{"formula": "TaMn", "sg": "P4/nmm", "case": "(102) surface", "xc": "DFT-r2SCAN", "surface energy [J/m2]": 2.25}